{"formula": "Ru(0001) clean surface", "case": "reaction ZnEt* → Zn* + Et* (further dissociation; following ZnEt2 → ZnEt* + Et*; the grafted Zn is bonded to three Ru of the surface), 1.01 nm² cell", "xc": "r2SCAN+rVV10", "transition-state interatomic distance of the Zn–C bond broken in the reaction [Å]": 2.04, "lower bound on the imaginary vibrational wavenumber of the transition state [cm⁻¹]": 106}